Calculated properties

Cd₅STe₃Se (Pm) / HSE06 (remark: doubtful: it includes the strain energy of another functional's geometry) / energy of mixing from Cd5STe4 and Cd5SSe4 in the Cm structure 7.744 meV/atom